1. amorphous In-Ga mixed oxide with a molar In-to-Ga ratio of 1:1, O atom (neighbours Ga at 1.82 Å (which has 4 O), In at 2.11 Å (6 O), In at 2.14 Å (5 O); 3.94 Å from the defect) at interstitial H (charge -1; as H on metal; nearest metals In at 1.8 Å, Ga at 2.3 Å, Ga at 2.9 Å, In at 3.0 Å and Ga at 3.2 Å): LAK on r2SCAN geometries (remark: such values missed their lab check; a learned potential made the glass; usually not the lowest form at this charge) oxygen-17 quadrupolar coupling C_Q 4.01 MHz, EFG asymmetry parameter η 0.04
2. amorphous InGaZnO4 of low density (4.75 g/cm³), O atom (bonded to 3 In; 2.87 Å from the defect) at interstitial H (charge -1; as a hydroxyl; nearest metals In at 2.5 Å, Zn at 2.5 Å, In at 2.8 Å, Ga at 2.9 Å and In at 3.0 Å): r2SCAN (remark: such values missed their lab check; a learned potential made the glass; metals trap two of the electrons, and in HSE06 such forms are almost never as stable as charge +1) oxygen-17 quadrupolar coupling C_Q 5.28 MHz, EFG asymmetry parameter η 0.43
3. amorphous In-Ga mixed oxide with a molar In-to-Ga ratio of 1:5, O atom (bonded to 3 Ga; 3.00 Å from the defect) at an O vacancy holding one H (charge +1; as H on metal; the missing O was bonded to 3 Ga; nearest metals Ga at 2.0 Å, Ga at 2.2 Å, Ga at 2.7 Å, Ga at 3.0 Å and Ga at 3.3 Å): r2SCAN (remark: such values missed their lab check; a learned potential made the glass; includes a lasting rearrangement of the glass) oxygen-17 quadrupolar coupling C_Q 5.48 MHz, EFG asymmetry parameter η 0.14
4. amorphous oxide with a metal composition of In:Ga:Zn = 1:3:2, O atom (bonded to 1 In, 2 Ga and 1 Zn; 3.22 Å from the defect) at an O vacancy (charge +2; the missing O was bonded to 2 In and 1 Ga; nearest metals Ga at 2.0 Å, Ga at 2.4 Å, In at 2.4 Å, In at 3.0 Å and Ga at 3.0 Å): r2SCAN (remark: such values missed their lab check; a learned potential made the glass; includes a lasting rearrangement of the glass) oxygen-17 quadrupolar coupling C_Q -2.12 MHz, EFG asymmetry parameter η 0.20
5. amorphous In-Zn mixed oxide with a molar In-to-Zn ratio of 1:3, O atom (bonded to 1 In and 3 Zn at 1.96 to 2.08 Å), defect-free, quenched sample 1: LAK on r2SCAN geometries (remark: such values missed their lab check; a learned potential made the glass) oxygen-17 quadrupolar coupling C_Q 2.67 MHz
6. amorphous In-Zn mixed oxide with a molar In-to-Zn ratio of 1:1, O atom (bonded to 3 In; to 3 In and 1 Zn without the defect; 2.99 Å from the defect) at an O vacancy (charge 0; the missing O was bonded to 2 In and 1 Zn; nearest metals Zn at 1.7 Å, In at 1.7 Å, In at 2.1 Å, In at 3.2 Å and In at 3.4 Å): LAK on r2SCAN geometries (remark: such values missed their lab check; a learned potential made the glass) oxygen-17 quadrupolar coupling C_Q 4.43 MHz
7. amorphous oxide with a metal composition of In:Ga:Zn = 5:1:6, O atom (bonded to 3 In and 1 Zn; 2.94 Å from the defect) at interstitial H (charge -1; as a hydroxyl; nearest metals Zn at 2.4 Å, Zn at 2.5 Å, In at 2.7 Å, Zn at 2.9 Å and Zn at 3.3 Å): HSE06 on r2SCAN geometries (remark: such values missed their lab check; a learned potential made the glass; it may ionize in a larger cell; metals trap two of the electrons, and in HSE06 such forms are almost never as stable as charge +1) oxygen-17 quadrupolar coupling C_Q -2.56 MHz
8. Ga₂O₃ (amorphous), O atom (neighbours Ga at 1.86 Å (which has 5 O), Ga at 1.87 Å (4 O), Ga at 1.90 Å (4 O); 2.38 Å from the defect) at an O vacancy holding one H (charge +1; as H on metal; the missing O was bonded to 4 Ga; nearest metals Ga at 1.8 Å, Ga at 2.1 Å, Ga at 2.2 Å, Ga at 2.3 Å and Ga at 3.4 Å): r2SCAN (remark: such values missed their lab check; a learned potential made the glass) oxygen-17 quadrupolar coupling C_Q 7.37 MHz, EFG asymmetry parameter η 0.13
9. amorphous oxide with a metal composition of In:Ga:Zn = 3:1:1, O atom (of a hydroxyl; neighbours Ga at 1.94 Å (which has 4 O), Zn at 2.06 Å (4 O); H at 0.972 Å; 0.97 Å from the defect) at interstitial H (charge +1; as a hydroxyl; nearest metals Ga at 2.4 Å, Zn at 2.7 Å, Zn at 2.8 Å, Zn at 2.9 Å and Ga at 3.0 Å): r2SCAN (remark: such values missed their lab check; a learned potential made the glass; the sign means little, as η is near 1) oxygen-17 quadrupolar coupling C_Q -6.15 MHz, EFG asymmetry parameter η 0.88
10. amorphous oxide with a metal composition of In:Ga:Zn = 2:2:1, O atom (bonded to 2 In and 1 Ga at 1.81 to 2.13 Å) (the lower in coupling of 2 such), defect-free, quenched sample 3: HSE06 on r2SCAN geometries (remark: such values missed their lab check; a learned potential made the glass) oxygen-17 quadrupolar coupling C_Q 4.88 MHz
11. amorphous oxide with a metal composition of In:Ga:Zn = 1:3:6, O atom (bonded to 2 Ga and 2 Zn; 3.00 Å from the defect) at an O vacancy holding one H (charge +1; as H on metal; the missing O was bonded to 1 In and 2 Zn; nearest metals Zn at 1.9 Å, In at 2.1 Å, Zn at 2.4 Å, Zn at 3.0 Å and Zn at 3.0 Å): r2SCAN (remark: such values missed their lab check; a learned potential made the glass) oxygen-17 quadrupolar coupling C_Q -1.99 MHz, EFG asymmetry parameter η 0.57
12. amorphous oxide with a metal composition of In:Ga:Zn = 2:1:2, O atom (bonded to 1 In, 1 Ga and 2 Zn at 1.97 to 2.19 Å), defect-free, quenched sample 3: r2SCAN (remark: such values missed their lab check; a learned potential made the glass) oxygen-17 quadrupolar coupling C_Q 3.64 MHz, EFG asymmetry parameter η 0.36
13. amorphous oxide with a metal composition of In:Ga:Zn = 2:1:1, O atom (bonded to 3 In and 1 Ga at 1.84 to 2.53 Å), defect-free, quenched sample 6: HSE06 on r2SCAN geometries (remark: such values missed their lab check; a learned potential made the glass) oxygen-17 quadrupolar coupling C_Q 3.66 MHz
14. amorphous oxide with a metal composition of In:Ga:Zn = 10:1:1, O atom (bonded to 3 In at 2.08 to 2.16 Å), defect-free, quenched sample 2: r2SCAN with semicore states (remark: such values missed their lab check; a learned potential made the glass) oxygen-17 quadrupolar coupling C_Q 5.14 MHz
15. amorphous oxide with a metal composition of In:Ga:Zn = 5:1:3, O atom (bonded to 3 In; 3.25 Å from the defect) at an O vacancy (charge 0; the missing O was bonded to 4 In; nearest metals In at 1.8 Å, In at 2.2 Å, In at 2.3 Å, In at 2.5 Å and In at 3.7 Å): r2SCAN (remark: such values missed their lab check; a learned potential made the glass) oxygen-17 quadrupolar coupling C_Q 4.50 MHz, EFG asymmetry parameter η 0.28
16. amorphous In2O3, O atom (bonded to 4 In at 2.09 to 2.46 Å), defect-free, quenched sample 2: r2SCAN with semicore states (remark: such values missed their lab check; a learned potential made the glass) oxygen-17 quadrupolar coupling C_Q -3.09 MHz